[HSE06] Br6K5Rb (space group Cm): average distance from Rb to its 6 nearest neighbors = 3.444 Å, average distance from K to its 6 nearest neighbors = 3.352 Å